Simulation summary

| crystal | system | theory | remark | result |
|---|---|---|---|---|
| amorphous In-Zn oxide (In:Zn = 2:1) | Zn atom (bonded to 4 O; 3.65 Å from the defect) (the higher in coupling of 2 such) at an O vacancy (charge +2; the missing O was bonded to 1 In and 3 Zn; nearest metals Zn at 1.9 Å, Zn at 2.3 Å, Zn at 2.4 Å, In at 2.5 Å and In at 3.3 Å) | DFT (r2SCAN) | such values missed their lab check; a learned potential made the glass | C_Q (e²qQ/h) of ⁶⁷Zn 14.9 MHz; asymmetry parameter of the nuclear quadrupole interaction 0.59 |
| CHCHCCHCHCO(ads) → CHCHCCHCH(ads) + CO(ads) on Rh(100) | - | optB88-vdW//rev-vdW-DF2 | the same calculation in rev-vdW-DF2 missed its lab check | intrinsic activation energy of the surface step, from the adsorbed reactant 0.53 eV |